RhCo3Ag3Cu (P-4m2) by BEEF-vdW -> magnetization M 0.74 Bohr magnetons per atom
Sc4WMn5 (P4/mmm) by DFT (r2SCAN) (remark: doubtful) -> Θ_D (elastic) 336.2 K
ordered AlP0.5As0.5 (R3m), under biaxial strain of -2.4% in the (10-10) plane by hybrid DFT (HSE06) -> lattice parameter a 6.731 Å, cell parameter along the b axis 3.965 Å, lattice parameter c 6.655 Å, ρ 3.170 g/cc, average nearest-neighbor distance 2.361 Å, minimum first-shell coordination distance d_min of Al 2.335 Å
Sr6TeS4Se (C2/m), 0.5 GPa by hybrid DFT (HSE06) -> volume per atom 29.4 Å3/atom
K2NaYb3S6 (C2/m) by hybrid DFT (HSE06) (remark: doubtful: a missing or small moment may come from starting with too little spin, or none) -> calculated band gap E_g 0.00 eV
rock-salt GaAs (Fm-3m) by LDA (VWN) -> density of states N(E) averaged over approximately E_F ± 0.2 eV 0.555 states/eV per atom, ⟨v_F⟩ 9.508 10⁵ m/s
UPt2P2 (P4/nmm) by DFT-LDA -> E_form -0.59 eV per atom
Mo3Mg (Pm-3n) by MS-B86bl -> density of states N(E) averaged over approximately E_F ± 0.2 eV 0.800 states/eV per atom